Hg7K2 [P-3m1, No. 164] by r2SCAN meta-GGA → real part of the dielectric function at 633 nm 2.9, imaginary dielectric function ε2(633 nm) 11